Formula, Symmetry, Theory, Result
Pd₁₃B₂, #2, r²SCAN, formation energy per atom -0.17 eV per atom
Ga₄GeSb₂Te, #121, "derived from AMSET without the carriers' screening of phonons (r²SCAN's bands fitted to HSE06's, with spin-orbit coupling), and from the phonons' Boltzmann equation (r²SCAN+rVV10)", p-type zT_max at 600 K with κ_lat extrapolated from 300 K 0.295